Calculated properties

compound	space group	system	functional	lattice parameter along the a axis [Å]	c lattice constant [Å]	average distance from the impurity site to the 4 nearest atoms [Å]	atomic volume change ΔΩ/Ω0 [%]
In2GaAs3	P3m1	Cd substituting for In (site 1 of 2), 1 in 8	GGA-PBE	4.256	10.53	2.639	-0.386